We ran r2SCAN+SOC on P replacing S (site 2 of 4) in Sn3ZrS6Te2 [No. 8] (1 in 12) (remark: doubtful: it includes the strain energy of another functional's geometry) and found that its substitution energy E_sub is 1.43 eV.
We ran SevenNet-l3i5 (machine-learned potential) on Se replacing O (site 3 of 6) in δ′-strontium metasilicate (1 in 24) and found that its substitution energy E_sub is 5.06 eV.
We ran DFT-PBEsol on Sn replacing Cr (site 1 of 2) in HfCr2CaO6 [No. 146] (1 in 8) and found that its substitution energy E_sub is 2.64 eV.
We ran DFT-PBEsol on Cl substituting for Cu in LaCuO3 [R-3c] (1 in 8) (remark: doubtful) and found that its substitution energy E_sub is 3.69 eV.
We ran PET-MAD-S 1.6 (machine-learned potential) on Nb substituting for Sc in Sc2MoAl3 [R-3m] (1 in 16) and found that its substitution energy E_sub is 0.59 eV.
When As replacing Se in ordered HgS0.5Se0.25Te0.25 [No. 25] (1 in 4) is calculated with r2SCAN+SOC (remark: doubtful: it includes the strain energy of another functional's geometry), the substitution energy E_sub is 1.12 eV.
We ran DFT (r2SCAN) on Pb replacing Li in lithium iodate [No. 143] (1 in 6) and found that its substitution energy E_sub is 4.93 eV.
We ran SCAN+rVV10 on Bi replacing Mg in zinc blende magnesium telluride (1 in 16) and found that its substitution energy E_sub is 3.68 eV.